When the reaction O-H* + HBpin → O-B(pin)* + H2 (HBpin = pinacolborane) on amorphous Al2O3 with 7.2 OH per nm² (1.11 nm² cell, gas at 10 Pa) is calculated with transition-state theory on ωB97M-V//r²SCAN+rVV10 (remark: r2SCAN+rVV10 missed its lab check on sticking probabilities; a higher saddle may lie on the way; one patch of a glass that a learned potential made; other bonds change too; the slab has a lower form), the decadic logarithm of the reverse reaction rate constant, k in s⁻¹, at 250 °C is -4.4 and the log10 of the fraction of impinging molecules that react at 250 °C is -2.9.